Computed values

ScRh3V4O16 (C2/m) was studied in LDA, where its volumetric mass density equals 4.81 g/cm³.